Simulation summary

When a Ti₂GaN MAX phase(101̄0) slab is calculated with r2SCAN (remark: on (10−10), C nearest to Ga, O to Ga and Ti), the adsorption energy ΔE_ads of CO₂ dissociated into neighboring fragments, calculated with r2SCAN is -1.47 eV.

We ran r²SCAN+U on the (110) surface of ZnNiGeO4 in P4122 and found that its surface energy per unit area is 1.3 J m⁻².

When monoclinic CsIn₅S₈ in No. 12 is calculated with HSE06, the calculated bandgap is 2.3 eV.

We ran r2SCAN on tetragonal In₂GaP₃ in No. 119 and found that its mean atomic volume is 24 Å³/atom.

When BaSr4O5 in C2/m is calculated with HSE06, the heat of formation is -2.7 eV atom⁻¹.

When a tetragonal Cu₃Au₂(110) slab in No. 83 is calculated with r2SCAN, the surface energy per unit area is 1.4 J m⁻². Experimentally, Cu0.6Au0.4 (alloy) has a mean surface energy of 0.93 J/m² (1123 K).

We ran HSEsol on Cs7YbHg4Ge4Te16 in P1 and found that its heat of formation is -0.6 eV atom⁻¹.

When rhombohedral Mg₃TeO₆ in No. 146 is calculated with r²SCAN+rVV10, the mean atomic volume is 10 Å³/atom.